DFT results

compound; symmetry; case; functional; surface energy [J/m2]
LaInO3; P21/m; (010) surface, 4.1 Å film; r²SCAN; 0.91